Calculated properties

An O atom (bonded to 1 In and 2 Ga; 2.53 Å from the defect) at interstitial H (charge +1; as a hydroxyl; nearest metals Zn at 2.3 Å, Zn at 2.4 Å, In at 2.5 Å, Ga at 2.7 Å and Ga at 3.4 Å) in amorphous InGaZnO4 of low density (5.53 g/cm³) was studied in r²SCAN (remark: not checked against measurements; a learned potential made the glass; without the cell's charged background, about 0.2 eV higher per unit of positive charge; with the core hole its sign may differ), where its initial-state ΔBE(O 1s) vs. the O mean in the defect-free film equals 0.01 eV and its O 1s binding energy shift in the initial-state approximation, relative to the same atom without the defect equals 0.14 eV.
Within r²SCAN, polar orthorhombic (Pca21) Hf$_{0.5}$Zr$_{0.5}$O$_{2}$ with Gd on 6.25% of the cation sites and compensating vacancies on 1.56% of the O sites (single-domain (111) epitaxial film at 0% in-plane biaxial strain, single Hf$_{15}$Zr$_{15}$Gd$_{2}$O$_{63}$ SQS, 1 ∥ long axis, 3 ∥ polarization defined relative to the fluorite phase) (remark: not checked against measurements) is found to have an elastic stiffness C$_{44}$ of 85 GPa, an elastic stiffness C$_{55}$ of 76 GPa and an elastic stiffness C$_{66}$ of 112 GPa.
Within B3LYP-D4/C-PCM with no outer waters, aqueous [Cu(C2H8N2)(OH)(H2O)2]⁺ (square pyramidal, doublet, ligand bound by 2 amine N; ligand, in any protonation state: ethylenediamine) is found to have a shortest bond length from Cu to the ligand's amine N of 2.039 Å, a longest bond length from Cu to the ligand's amine N of 2.049 Å, a copper–hydroxide bond length of 1.906 Å, a distance from Cu to the nearest coordinated water oxygen of 2.104 Å and a Cu–H2O bond length (max) of 2.409 Å.
the vapor-phase ligand metathesis of MoF$_{5}$ with AlH$_{3}$ giving MoHF$_{4}$ and AlH$_{2}$F was studied in collision theory for hard spheres 5 Å across (remark: not checked against measurements; no saddle was found, and the real rate may be far lower; the pair may be trapped as a complex), where its log10 of the upper-bound bimolecular rate constant in cm³/(molecule·s) at 100 °C (high-pressure limit) equals -9.4, its log10 of the upper-bound bimolecular rate constant in cm³/(molecule·s) at 200 °C (high-pressure limit) equals -9.3, its log10 of the upper-bound bimolecular rate constant in cm³/(molecule·s) at 300 °C (high-pressure limit) equals -9.3 and its log10 of the upper-bound bimolecular rate constant in cm³/(molecule·s) at 400 °C (high-pressure limit) equals -9.2.
The reaction Ru(chd)(CO)3 → Ru(chd)(CO)2* + CO* (Ru(chd)(CO)3 = tricarbonyl(1,3-cyclohexadiene)ruthenium) at a full inhibitor layer of butanethiol (bound by BuSH → C4H9S* + ½ H2; 5.7 per nm²), less one molecule per cell, on clean Ru(0001) surface (A = 1.57 nm² per cell) was studied in r2SCAN+rVV10 (remark: not checked against measurements; other bonds change too; the inhibitors move aside, over an unknown barrier; the top may be a constrained point on the way into the layer), where its transition-state energy relative to the separated reactants equals 0.85 eV and its transition-state destabilization by the inhibitor (positive if raised), inhibited minus uninhibited surface at their respective best sites equals 4.91 eV.
Within r2SCAN on r2SCAN+rVV10 geometries, a C atom (in CHO2; bonded to 2 O, and to Rh of the surface) of reacted HCOOH (split into CHO2 (on Rh) and H (on Rh)) on clean Rh(111) surface (areal coverage of 1.01 per square nanometer) (remark: other products may be lower) is found to have a ground-state Bader charge of C of 1.41 e, a net Bader charge of the core-ionized carbon atom, core-hole charge included of 0.42 e and a Bader electron gain ΔN of the adsorbate in response to core ionization (overestimates the transferred charge) of 0.98.
Within LAK on r2SCAN geometries, In2O3 (Ia-3) with Ge on 3.12% of the In sites (9.5×10²⁰ cm⁻³) (periodic array of neutral dopants, site beside 6 O, at the undoped r2SCAN lattice, site symmetry -3, no spin-orbit coupling) (remark: the same calculation in HSE06 missed its lab check; another form is close in energy, and other methods may prefer it) is found to have a theoretical Δ(E$_{C}$ − E$_{V}$) of the pristine host with the same density n of jellium-compensated electrons of -0.006 eV, a shift of the absorption edge to higher energy in the dopant-free host with the same number of extra electrons in jellium of 1.180 eV, an optical effective mass for the same electron doping modelled by a uniform neutralising background instead of dopants of 0.392 mₑ and a bare plasma energy of the jellium-doped host at the same electron density of 1.83 eV.
Within optB88-vdW//rev-vdW-DF2, the elementary step MoO(OH)Cl$_{2}$* → MoO(OH)Cl* + Cl* on β-Mo$_{2}$N(001) (Mo/N termination) (remark: this method puts whole depositions too far uphill) is found to have an energy change of the surface reaction, each species adsorbed on its own of 0.17 eV.
a shorted capacitor of wurtzite AlN (0001) between W-ended WN(0001) electrodes (8 cation planes thick, NiAs-type WN strained to fit the film, abrupt single-domain model) was studied in HSE06 band edges on the r2SCAN+rVV10 line-up (remark: this method missed its lab check), where its electron injection barrier at the electrode from which the polarization points away equals 2.43 eV, its φ$_{Bn}$ at the interface where P points from the film into the electrode equals 3.17 eV, its φ$_{Bp}$ at the interface where P points from the electrode into the film equals 3.26 eV and its hole Schottky barrier height with polarization pointing toward the interface equals 2.52 eV.
Within one-shot HSE06 on r2SCAN+rVV10 orbitals and geometries, a substrate-free TiO$_{2}$ film (tetragonal rutile, P42/mnm) with (100) orientation and 5 layers of cations (clean surface) (remark: not checked against measurements; these methods wrongly put other TiO2 phases below rutile) is found to have an energy with the rutile-structured bulk (P42/mnm) taken as zero of 266.7 meV per cation.
Within r2SCAN-D4/SMD//B3LYP-D4, the aqueous reaction H2O2 + Ge(OH)2(SiH3)2 → Ge(OH)2(OOH)(SiH3) + SiH4 (undissociated molecules at 1 mol/L in pure water, no explicit solvent) (remark: checked against only a few measurements) is found to have a ΔG at 25 °C of -30.9 kJ mol⁻¹.
Within ωB97M(2)//PBE0-D3(BJ), the gas-phase reaction TiCl3(O2CH) → TiHCl3 + CO2 (remark: not checked against measurements) is found to have an enthalpy change of the reaction at 298 K of 131.7 kJ mol⁻¹.